Simulation summary

Within PBEsol, BaMnSn₂ (space group I4/mmm, #139) is found to have a DOS near EF (about ±0.2 eV) of 0.827 states/eV per atom and a largest atomic spin magnetic moment of 3.354 μB.
MgAl (space group R-3m) was studied in PBE+D3(BJ), where its DOS near EF (about ±0.2 eV) equals 0.415 states/eV per atom and its mean magnitude of the group velocity on the Fermi surface equals 11.82 10⁵ m/s.
Within PBE, alpha-MoB2 (space group P6/mmm) is found to have a DOS near EF (about ±0.2 eV) of 0.486 states/eV per atom and a mean magnitude of the group velocity on the Fermi surface of 6.559 10⁵ m/s.
Within PBEsol, Co₆Pd (space group C2/m, #12) is found to have a DOS near EF (about ±0.2 eV) of 1.053 states/eV per atom, a spin polarization near EF of -73.72 % and a largest atomic spin magnetic moment of 1.698 μB.
Within PBEsol, CdNa₄Tl₃ (space group P4̄m2, #115) (ε_biax = -2% in the (100) plane) is found to have a DOS near EF (about ±0.2 eV) of 0.268 states/eV per atom.
Within PBE, Al₃CuHf₂ (space group Cm, #8) (-3% biaxial strain parallel to (001), zero out-of-plane strain) is found to have a DOS near EF (about ±0.2 eV) of 0.364 states/eV per atom.
WMoN2 (space group Pmm2) (+0.75% uniaxial strain along [100]) was studied in r2SCAN+SOC, where its DOS near EF (about ±0.2 eV) equals 0.522 states/eV per atom and its mean magnitude of the group velocity on the Fermi surface equals 5.306 10⁵ m/s.
Within rev-vdW-DF2, Ge₂PbSi₂ (space group R3m, #160) (under 1 GPa pressure) is found to have a DOS near EF (about ±0.2 eV) of 0.084 states/eV per atom.